DFT results

According to r²SCAN, Bi3IrO7 [Cmcm] has a computed band gap of 0.00 eV.
At the r²SCAN+U level, Fe3Si2O8 [P21/c] shows a bulk modulus of 131 GPa.
At the r²SCAN level, GaTiN2 [P4/mmm] shows a bulk modulus of 245 GPa.
At the r²SCAN level, a (021)-oriented surface of LaZrTa3O11 [C2] shows a surface energy of 1.35 J/m2.
According to r²SCAN, YIrSi [Pnma] has a shear modulus of 81 GPa and a Young's modulus of 205 GPa.
At the PBEsol+DMFT at 600 K with a fixed double counting level, Fe21Al2B6 [Fm-3m] shows a magnetic ions' share of the states at the poorer edge of the gap by DMFT, taken as 0 if there is no gap or a wide band sets it of 0.00 % and a mean lasting moment of the Fe atoms by DMFT of 1.23 μB.
According to r²SCAN, Li2CaSiSe4 [I-42m] has a shear modulus of 19 GPa and a Young's modulus of 50 GPa.
According to r²SCAN, a (001)-oriented surface of Fe5GaAl4 [P4/mmm] has a surface energy of 1.92 J/m2.
At the r²SCAN level, CoNi2Sn4 [C2/m] shows a magnetic moment of 0.00 μB/atom.
According to r²SCAN, a (100)-oriented surface of calcium thiocyanate [C2/c] has a surface energy of 0.16 J/m2.
According to r²SCAN+rVV10, Ga2SiTe [I-42d] has a bulk modulus of 59 GPa.
According to r²SCAN, ScMgCo4B4 [P4/mmm] has a formation energy of -0.38 eV/atom.